Relaxed structures from a DFT study of these cases:
- MoO2Cl2 adsorbed on a full inhibitor layer of aniline (bound by aniline + NH2* → C6H6N* + NH3; 3.8 per nm²) on aminated monoclinic HfO2(001), with 3.8 bridging NH2 and 3.8 bridging OH per nm²
- the reaction [C6H6N]* + MoO2Cl2 → Cl* + [C6H6N]MoO2Cl at a full inhibitor layer of aniline (bound by aniline + NH2* → C6H6N* + NH3; 3.8 per nm²) on aminated monoclinic HfO2(001), with 3.8 bridging NH2 and 3.8 bridging OH per nm²
- the reaction O-H* + MoO2Cl2 → O-MoO2Cl* + HCl at a full inhibitor layer of aniline (bound by aniline + NH2* → C6H6N* + NH3; 3.8 per nm²) on aminated monoclinic HfO2(001), with 3.8 bridging NH2 and 3.8 bridging OH per nm²
- MoO2Cl2 adsorbed on a full inhibitor layer of aniline (bound by aniline + NH2* → C6H6N* + NH3; 3.8 per nm²), less one molecule per cell, on aminated monoclinic HfO2(001), with 3.8 bridging NH2 and 3.8 bridging OH per nm²
- the reaction N-H* + MoO2Cl2 → N-MoO2Cl* + HCl at a full inhibitor layer of aniline (bound by aniline + NH2* → C6H6N* + NH3; 3.8 per nm²), less one molecule per cell, on aminated monoclinic HfO2(001), with 3.8 bridging NH2 and 3.8 bridging OH per nm²
- the reaction O-H* + MoO2Cl2 → O-MoO2Cl* + HCl at a full inhibitor layer of aniline (bound by aniline + NH2* → C6H6N* + NH3; 3.8 per nm²), less one molecule per cell, on aminated monoclinic HfO2(001), with 3.8 bridging NH2 and 3.8 bridging OH per nm²
- the reaction [C6H6N]* + MoO2Cl2 → Cl* + [C6H6N]MoO2Cl at a full inhibitor layer of aniline (bound by aniline + NH2* → C6H6N* + NH3; 3.8 per nm²), less one molecule per cell, on aminated monoclinic HfO2(001), with 3.8 bridging NH2 and 3.8 bridging OH per nm²

They can include metastable forms and reference structures, such as a clean host or a free molecule. Learned potentials proposed many of the starting structures, and made any amorphous part.

A slab (C18ClH35Hf32MoN8O66), relaxed in r2SCAN+rVV10 with the first 40 atoms held:
161
Lattice="10.179 0 0 0 10.3684 0 0 0 30" pbc="T T F"
H 9.373 1.047 6
H 4.284 1.05 6.001
H 4.287 6.232 6
H 9.374 6.232 6.001
H 3.098 2.048 6.49
H 8.188 2.046 6.488
H 3.101 7.231 6.486
H 8.187 7.23 6.488
N 3.767 1.36 6.815
N 8.857 1.359 6.814
N 3.769 6.543 6.813
N 8.856 6.543 6.814
O 4.429 3.962 7.258
O 9.518 3.962 7.258
O 4.428 9.146 7.258
O 9.518 9.146 7.258
H 0.518 0.019 7.366
H 5.608 0.019 7.365
H 0.519 5.203 7.365
H 5.607 5.203 7.37
O 1.145 0.739 7.639
O 6.234 0.739 7.64
O 1.146 5.925 7.638
O 6.234 5.923 7.642
Hf 2.993 4.974 8.156
Hf 8.082 4.974 8.157
Hf 2.992 10.159 8.157
Hf 8.082 10.158 8.157
Hf 5.071 2.413 8.383
Hf 10.161 2.412 8.382
Hf 5.071 7.597 8.383
Hf 10.16 7.596 8.383
O 1.775 3.385 8.637
O 6.864 3.384 8.637
O 1.775 8.568 8.637
O 6.864 8.569 8.637
O 3.574 1.24 9.471
O 8.664 1.239 9.47
O 3.574 6.424 9.47
O 8.663 6.423 9.471
O 4.035 3.897 9.776
O 9.131 3.893 9.771
O 4.038 9.083 9.786
O 9.13 9.08 9.776
O 0.79 1.682 10.313
O 5.865 1.702 10.34
O 0.789 6.866 10.317
O 5.866 6.887 10.332
Hf 2.464 2.772 10.654
Hf 7.557 2.775 10.658
Hf 2.461 7.96 10.66
Hf 7.544 7.974 10.656
Hf 4.707 0.222 11.124
Hf 9.794 0.225 11.104
Hf 4.696 5.411 11.105
Hf 9.787 5.405 11.103
O 6.419 4.314 11.348
O 1.308 4.278 11.379
O 1.33 9.487 11.372
O 6.424 9.51 11.362
O 8.231 1.332 12.039
O 3.136 6.529 12.038
O 8.212 6.522 12.043
O 3.128 1.341 12.065
O 3.617 3.845 12.338
O 8.719 3.84 12.332
O 8.711 9.036 12.34
O 3.63 9.041 12.367
O 5.421 0.849 13.045
O 0.375 0.897 12.986
O 5.422 6.033 13.009
O 0.348 6.071 12.982
Hf 2.05 4.945 13.273
Hf 7.136 4.928 13.26
Hf 2.057 10.138 13.282
Hf 7.172 10.158 13.298
Hf 4.263 2.403 13.721
Hf 9.399 2.39 13.727
Hf 4.321 7.588 13.721
Hf 9.326 7.561 13.684
O 5.994 3.413 13.975
O 6.054 8.613 13.982
O 0.859 8.653 13.986
O 0.882 3.515 14.107
O 7.857 1.278 14.596
O 2.724 6.437 14.579
O 7.779 6.437 14.602
O 2.695 1.267 14.654
O 3.191 3.93 14.942
O 8.277 3.92 14.9
O 3.169 9.097 14.983
O 8.345 9.12 14.988
O 4.933 1.826 15.748
O 10.117 1.783 15.723
O 10.044 6.888 15.654
O 5.011 7.024 15.698
Hf 6.774 2.718 15.925
Hf 1.531 7.943 15.887
Hf 1.692 2.784 16.04
Hf 6.804 7.959 15.978
Hf 3.791 0.217 16.224
Hf 8.797 5.365 16.232
Hf 3.754 5.495 16.205
Hf 8.977 0.187 16.394
O 5.625 4.479 16.538
O 5.663 9.664 16.522
H 6.31 0.019 16.812
O 0.503 4.424 16.776
O 0.69 9.497 16.816
O 7.358 1.155 17.022
H 6.226 5.134 16.964
O 7.435 6.42 17.135
O 2.484 6.721 17.133
O 2.396 1.263 17.245
H 1.044 4.991 17.352
N 8.034 3.719 17.535
H 8.852 3.107 17.557
H 3.8 3.253 17.612
N 3.034 3.928 17.594
N 8.084 8.973 17.701
H 8.806 8.257 17.767
H 3.277 8.293 17.96
N 3.358 9.315 18.04
H 5.72 2.775 18.573
H 4.127 9.471 18.699
H 6.475 0.509 18.805
Cl 9.785 1.181 18.774
Mo 1.61 10.191 18.794
C 7.591 3.791 18.894
C 2.851 4.388 18.944
H 4.61 5.649 18.908
C 7.433 8.958 18.967
H 1.108 3.208 19.341
C 6.373 3.248 19.3
C 6.569 9.979 19.394
C 3.742 5.325 19.481
H 8.305 7.08 19.542
O 0.95 8.809 19.506
H 9.369 4.786 19.573
C 1.792 3.951 19.731
C 7.628 7.874 19.833
C 8.412 4.367 19.866
O 2.377 0.655 20.047
C 5.979 3.281 20.632
C 5.892 9.882 20.605
C 3.568 5.825 20.762
H 5.235 0.323 20.904
H 5.017 2.867 20.914
C 1.626 4.439 21.024
C 6.959 7.789 21.045
H 4.272 6.552 21.147
C 8.026 4.391 21.199
C 6.069 8.783 21.435
C 2.505 5.38 21.54
C 6.806 3.85 21.59
H 0.808 4.064 21.627
H 7.134 6.93 21.681
H 8.679 4.847 21.935
H 5.543 8.719 22.38
H 2.368 5.762 22.544
H 6.502 3.875 22.629

A slab (C18H36Hf32N8O64), relaxed in r2SCAN+rVV10 with the first 40 atoms held:
158
Lattice="10.179 0 0 0 10.3684 0 0 0 30" pbc="T T F"
H 9.373 1.047 6
H 4.284 1.05 6.001
H 4.287 6.232 6
H 9.374 6.232 6.001
H 3.098 2.048 6.49
H 8.188 2.046 6.488
H 3.101 7.231 6.486
H 8.187 7.23 6.488
N 3.767 1.36 6.815
N 8.857 1.359 6.814
N 3.769 6.543 6.813
N 8.856 6.543 6.814
O 4.429 3.962 7.258
O 9.518 3.962 7.258
O 4.428 9.146 7.258
O 9.518 9.146 7.258
H 0.518 0.019 7.366
H 5.608 0.019 7.365
H 0.519 5.203 7.365
H 5.607 5.203 7.37
O 1.145 0.739 7.639
O 6.234 0.739 7.64
O 1.146 5.925 7.638
O 6.234 5.923 7.642
Hf 2.993 4.974 8.156
Hf 8.082 4.974 8.157
Hf 2.992 10.159 8.157
Hf 8.082 10.158 8.157
Hf 5.071 2.413 8.383
Hf 10.161 2.412 8.382
Hf 5.071 7.597 8.383
Hf 10.16 7.596 8.383
O 1.775 3.385 8.637
O 6.864 3.384 8.637
O 1.775 8.568 8.637
O 6.864 8.569 8.637
O 3.574 1.24 9.471
O 8.664 1.239 9.47
O 3.574 6.424 9.47
O 8.663 6.423 9.471
O 4.038 3.898 9.775
O 9.13 3.897 9.774
O 4.038 9.082 9.775
O 9.128 9.081 9.779
O 0.784 1.686 10.326
O 5.869 1.695 10.334
O 0.784 6.871 10.326
O 5.868 6.881 10.333
Hf 2.463 2.776 10.656
Hf 7.555 2.777 10.657
Hf 2.464 7.958 10.656
Hf 7.553 7.96 10.659
Hf 4.7 0.221 11.111
Hf 9.787 0.224 11.112
Hf 4.699 5.406 11.11
Hf 9.787 5.407 11.11
O 1.318 4.296 11.374
O 6.418 4.31 11.358
O 1.317 9.477 11.373
O 6.417 9.491 11.367
O 3.131 1.335 12.043
O 8.216 1.332 12.046
O 3.129 6.517 12.046
O 8.22 6.518 12.044
O 3.623 3.841 12.331
O 8.717 3.836 12.331
O 3.625 9.023 12.33
O 8.716 9.027 12.348
O 0.345 0.874 13.01
O 5.419 0.851 13.027
O 5.425 6.04 13.021
O 0.344 6.059 13.015
Hf 2.055 4.947 13.273
Hf 7.151 4.949 13.266
Hf 2.057 10.133 13.269
Hf 7.145 10.132 13.278
Hf 4.283 2.403 13.715
Hf 9.371 2.394 13.721
Hf 4.29 7.586 13.714
Hf 9.386 7.59 13.727
O 6 3.439 13.999
O 0.886 3.466 14.041
O 6.006 8.622 14.016
O 0.894 8.664 14.052
O 2.705 1.278 14.603
O 7.804 1.265 14.607
O 2.714 6.464 14.609
O 7.816 6.458 14.603
O 3.186 3.941 14.905
O 8.285 3.937 14.902
O 3.194 9.124 14.902
O 8.281 9.114 14.947
O 4.966 7.015 15.749
O 10.037 1.812 15.769
O 4.939 1.851 15.76
O 10.075 6.998 15.755
Hf 1.669 2.753 15.984
Hf 6.762 2.762 15.965
Hf 1.692 7.955 16.005
Hf 6.763 7.95 15.987
Hf 3.744 0.218 16.224
Hf 3.76 5.418 16.217
Hf 8.867 5.407 16.212
Hf 8.824 0.203 16.272
O 5.66 4.487 16.607
O 5.619 9.66 16.604
O 0.563 4.446 16.707
O 0.509 9.62 16.726
H 6.292 5.185 16.923
H 1.19 5.143 17.029
H 1.128 10.341 17.022
H 6.218 10.356 16.983
O 2.285 1.22 17.121
O 7.379 1.243 17.11
O 2.346 6.418 17.142
O 7.449 6.41 17.115
H 3.883 3.078 17.319
H 8.947 3.117 17.383
N 3.142 3.747 17.529
N 8.167 3.758 17.525
N 2.996 9.025 17.568
N 8.028 9.022 17.671
H 8.722 8.29 17.806
H 3.68 8.357 17.906
H 2.493 9.352 18.386
C 2.977 3.679 18.932
C 7.982 3.797 18.927
H 6.048 4.75 18.92
H 6.413 7.224 18.868
C 7.313 9.177 18.917
H 4.327 2.008 19.145
H 1.652 5.366 19.104
H 8.092 0.765 19.349
H 9.87 2.834 19.319
C 6.456 8.173 19.387
C 6.848 4.354 19.528
C 2.162 4.574 19.634
C 3.658 2.693 19.661
C 7.424 10.347 19.668
C 8.971 3.257 19.762
C 5.699 8.362 20.537
C 6.661 0.17 20.814
C 6.718 4.372 20.91
H 5.045 7.566 20.877
C 3.519 2.594 21.036
C 2.028 4.469 21.012
C 8.835 3.277 21.142
C 5.78 9.554 21.246
H 5.819 4.795 21.345
H 6.769 1.099 21.363
H 1.385 5.17 21.532
H 4.066 1.824 21.567
C 2.696 3.479 21.724
C 7.706 3.839 21.728
H 9.623 2.856 21.756
H 5.182 9.702 22.138
H 2.586 3.405 22.799
H 7.597 3.859 22.806

A slab (C18Cl2H36Hf32MoN8O66), relaxed in r2SCAN+rVV10 with the first 40 atoms held:
163
Lattice="10.179 0 0 0 10.3684 0 0 0 30" pbc="T T F"
H 9.373 1.047 6
H 4.284 1.05 6.001
H 4.287 6.232 6
H 9.374 6.232 6.001
H 3.098 2.048 6.49
H 8.188 2.046 6.488
H 3.101 7.231 6.486
H 8.187 7.23 6.488
N 3.767 1.36 6.815
N 8.857 1.359 6.814
N 3.769 6.543 6.813
N 8.856 6.543 6.814
O 4.429 3.962 7.258
O 9.518 3.962 7.258
O 4.428 9.146 7.258
O 9.518 9.146 7.258
H 0.518 0.019 7.366
H 5.608 0.019 7.365
H 0.519 5.203 7.365
H 5.607 5.203 7.37
O 1.145 0.739 7.639
O 6.234 0.739 7.64
O 1.146 5.925 7.638
O 6.234 5.923 7.642
Hf 2.993 4.974 8.156
Hf 8.082 4.974 8.157
Hf 2.992 10.159 8.157
Hf 8.082 10.158 8.157
Hf 5.071 2.413 8.383
Hf 10.161 2.412 8.382
Hf 5.071 7.597 8.383
Hf 10.16 7.596 8.383
O 1.775 3.385 8.637
O 6.864 3.384 8.637
O 1.775 8.568 8.637
O 6.864 8.569 8.637
O 3.574 1.24 9.471
O 8.664 1.239 9.47
O 3.574 6.424 9.47
O 8.663 6.423 9.471
O 4.036 3.895 9.773
O 9.13 3.896 9.774
O 4.042 9.084 9.771
O 9.124 9.078 9.793
O 0.788 1.676 10.317
O 5.869 1.703 10.335
O 0.79 6.863 10.31
O 5.866 6.888 10.334
Hf 2.46 7.963 10.645
Hf 2.462 2.773 10.654
Hf 7.557 2.778 10.658
Hf 7.545 7.968 10.674
Hf 4.715 0.219 11.11
Hf 9.784 0.228 11.119
Hf 4.702 5.402 11.103
Hf 9.782 5.417 11.105
O 1.303 4.285 11.377
O 6.422 4.31 11.354
O 1.299 9.462 11.384
O 6.443 9.517 11.366
O 3.147 1.339 12.036
O 3.129 6.523 12.034
O 8.22 6.528 12.048
O 8.212 1.337 12.062
O 3.617 3.849 12.331
O 8.717 3.843 12.336
O 3.619 9.03 12.309
O 8.724 9.05 12.405
O 5.431 0.845 13.038
O 0.363 0.906 12.991
O 5.424 6.03 13.003
O 0.356 6.093 12.986
Hf 2.036 4.934 13.27
Hf 7.158 4.953 13.263
Hf 2.055 10.135 13.267
Hf 7.168 10.156 13.316
Hf 4.287 2.401 13.706
Hf 9.371 2.394 13.731
Hf 4.252 7.565 13.664
Hf 9.414 7.595 13.761
O 6.023 8.586 13.931
O 5.998 3.459 14.006
O 0.871 3.483 14.069
O 0.881 8.712 14.105
O 2.717 1.266 14.584
O 7.823 1.288 14.645
O 2.702 6.44 14.584
O 7.809 6.459 14.607
O 3.174 3.902 14.905
O 8.298 3.961 14.925
O 3.209 9.097 14.875
O 8.276 9.143 15.104
O 10.053 1.779 15.742
O 4.95 1.859 15.736
O 10.123 6.938 15.688
O 4.95 6.978 15.659
Hf 6.687 7.915 15.85
Hf 1.674 2.733 16.003
Hf 6.769 2.784 15.962
Hf 1.707 7.932 16.047
Hf 3.797 0.196 16.18
Hf 3.761 5.369 16.192
Hf 8.863 5.437 16.253
Hf 8.852 0.291 16.439
O 5.669 4.519 16.598
O 5.707 9.63 16.555
O 0.528 4.414 16.734
O 0.533 9.585 16.838
H 6.286 0.01 16.906
O 2.341 1.18 17.078
O 7.271 1.231 17.111
H 1.14 5.078 17.124
O 2.424 6.409 17.114
O 7.545 6.632 17.135
H 1.167 10.329 17.054
H 6.204 5.102 17.167
H 3.803 3.032 17.46
N 3.116 8.998 17.511
N 3.095 3.758 17.572
N 8.057 3.824 17.578
H 8.859 3.198 17.663
H 3.816 8.314 17.784
H 8.152 8.132 17.955
N 8.168 9.133 18.214
H 2.716 9.319 18.388
O 0.283 7.493 18.524
H 5.692 3.345 18.838
Cl 9.794 1.097 18.862
C 7.684 4.162 18.924
C 2.766 3.752 18.963
H 1.963 5.75 19.04
C 7.06 9.287 19.141
H 6.675 7.167 19.189
H 3.504 1.752 19.267
Mo 9.999 8.936 19.323
H 7.242 1.046 19.406
C 6.412 3.895 19.432
H 9.614 5 19.379
C 2.172 4.849 19.596
C 6.371 8.14 19.555
C 6.712 0.152 19.689
C 3.06 2.622 19.737
C 8.609 4.814 19.746
Cl 1.741 9.691 20.372
C 5.344 8.232 20.485
C 5.696 0.228 20.635
C 6.056 4.316 20.71
O 9.201 8.451 20.71
H 4.829 7.329 20.793
C 1.878 4.805 20.954
C 8.257 5.218 21.025
C 5.006 9.461 21.037
H 5.463 1.195 21.068
C 2.766 2.59 21.092
H 5.056 4.106 21.075
H 1.425 5.675 21.418
C 6.973 4.986 21.507
H 8.985 5.733 21.64
H 2.999 1.698 21.662
C 2.168 3.679 21.714
H 4.224 9.527 21.782
H 6.694 5.321 22.499
H 1.936 3.65 22.771

A slab (C12ClH30Hf32N7O64), relaxed in r2SCAN+rVV10 with the first 40 atoms held:
146
Lattice="10.179 0 0 0 10.3684 0 0 0 30" pbc="T T F"
H 9.373 1.047 6
H 4.284 1.05 6.001
H 4.287 6.232 6
H 9.374 6.232 6.001
H 3.098 2.048 6.49
H 8.188 2.046 6.488
H 3.101 7.231 6.486
H 8.187 7.23 6.488
N 3.767 1.36 6.815
N 8.857 1.359 6.814
N 3.769 6.543 6.813
N 8.856 6.543 6.814
O 4.429 3.962 7.258
O 9.518 3.962 7.258
O 4.428 9.146 7.258
O 9.518 9.146 7.258
H 0.518 0.019 7.366
H 5.608 0.019 7.365
H 0.519 5.203 7.365
H 5.607 5.203 7.37
O 1.145 0.739 7.639
O 6.234 0.739 7.64
O 1.146 5.925 7.638
O 6.234 5.923 7.642
Hf 2.993 4.974 8.156
Hf 8.082 4.974 8.157
Hf 2.992 10.159 8.157
Hf 8.082 10.158 8.157
Hf 5.071 2.413 8.383
Hf 10.161 2.412 8.382
Hf 5.071 7.597 8.383
Hf 10.16 7.596 8.383
O 1.775 3.385 8.637
O 6.864 3.384 8.637
O 1.775 8.568 8.637
O 6.864 8.569 8.637
O 3.574 1.24 9.471
O 8.664 1.239 9.47
O 3.574 6.424 9.47
O 8.663 6.423 9.471
O 4.036 3.894 9.779
O 9.129 3.895 9.773
O 4.041 9.082 9.777
O 9.121 9.075 9.796
O 0.793 1.669 10.308
O 5.875 1.691 10.321
O 0.796 6.859 10.294
O 5.873 6.877 10.327
Hf 2.459 7.963 10.648
Hf 2.461 2.772 10.657
Hf 7.554 2.779 10.654
Hf 7.543 7.968 10.677
Hf 4.716 0.222 11.113
Hf 9.784 0.229 11.116
Hf 4.701 5.404 11.107
Hf 9.783 5.425 11.1
O 1.301 4.283 11.377
O 6.41 4.295 11.372
O 1.292 9.45 11.397
O 6.433 9.499 11.385
O 3.147 1.337 12.042
O 8.222 1.346 12.05
O 3.139 6.529 12.033
O 8.218 6.532 12.061
O 3.615 3.851 12.349
O 8.717 3.865 12.332
O 3.614 9.038 12.329
O 8.717 9.055 12.419
O 0.38 6.132 12.948
O 0.383 0.931 12.965
O 5.454 0.873 13.013
O 5.435 6.051 13.001
Hf 2.041 4.944 13.269
Hf 7.144 4.941 13.28
Hf 2.048 10.136 13.276
Hf 7.171 10.157 13.33
Hf 4.284 2.384 13.719
Hf 9.394 2.424 13.696
Hf 4.261 7.571 13.679
Hf 9.387 7.568 13.767
O 5.983 3.463 14.035
O 5.986 8.64 13.988
O 0.884 3.52 14.076
O 0.823 8.756 14.138
O 2.723 1.248 14.598
O 7.864 1.314 14.616
O 2.712 6.431 14.586
O 7.775 6.452 14.631
O 8.294 3.951 14.928
O 3.184 9.078 14.906
O 3.193 3.894 14.954
O 8.241 9.149 15.134
O 10.152 6.811 15.613
O 4.999 1.766 15.705
O 10.126 1.765 15.655
O 4.949 6.963 15.675
Hf 6.682 7.912 15.906
Hf 6.785 2.717 15.954
Hf 1.701 2.761 16.037
Hf 1.673 7.926 15.997
Hf 3.785 0.179 16.223
Hf 3.753 5.389 16.223
Hf 8.81 5.438 16.282
Hf 8.978 0.339 16.385
O 5.663 4.468 16.593
O 0.492 4.386 16.785
O 5.669 9.547 16.762
O 0.241 9.203 16.881
H 6.297 10.315 16.994
O 7.3 1.097 17.07
O 2.473 1.299 17.11
H 1.108 5.058 17.148
O 2.379 6.443 17.125
O 7.624 6.738 17.191
H 6.091 4.877 17.361
H 3.782 3.091 17.557
N 8.034 3.75 17.576
N 2.906 9.064 17.585
H 8.857 3.146 17.662
N 3.107 3.847 17.657
H 0.524 9.557 17.741
H 3.502 8.361 18.008
H 2.436 9.54 18.349
Cl 9.774 0.952 18.69
H 5.669 3.199 18.817
C 7.652 4.036 18.93
C 2.723 3.825 19.029
H 2.022 5.854 19.118
H 3.358 1.792 19.312
C 6.382 3.742 19.427
H 9.584 4.837 19.428
C 2.16 4.934 19.668
C 2.932 2.666 19.79
C 8.575 4.649 19.783
C 6.022 4.108 20.722
C 1.815 4.874 21.014
C 2.578 2.613 21.129
H 5.025 3.876 21.078
C 8.223 4.992 21.078
C 6.937 4.743 21.549
H 1.395 5.756 21.485
H 2.751 1.7 21.686
H 8.958 5.458 21.723
C 2.014 3.718 21.754
H 6.659 5.026 22.556
H 1.738 3.677 22.801
